A C(O) center in B4 OZn (charge -1, spin 1/2, about C1 symmetry, nucleus: Zn with 1 C at 1.97 Å and 3 O at 2.00 to 2.04 Å, 1.97 Å from the atom with the most spin) was studied in DD-PBE0 on HSE06 geometries (remark: the isotropic part lacks core polarization), where its ⁶⁷Zn isotropic hyperfine interaction A_iso equals 53.2 MHz and its ⁶⁷Zn anisotropic hyperfine constant b (A∥ = a + 2b) equals 6.34 MHz.
Within DD-PBE0 on HSE06 geometries, a Zn(In) center in indium gallium zinc oxide (InGaZnO4) (P2/m) (Ga and Zn ordered in rows, charge 0, spin 1/2, on the In site with 6 O at a mean 2.19 Å, about C2h symmetry, nucleus: Zn with 4 O at 1.97 to 2.00 Å, 2.0 Å from the atom with the most spin, mean of 4 alike) (remark: the isotropic part lacks core polarization) is found to have a ⁶⁷Zn isotropic hyperfine interaction A_iso of -9.39 MHz and a ⁶⁷Zn anisotropic hyperfine constant b (A∥ = a + 2b) of 1.27 MHz.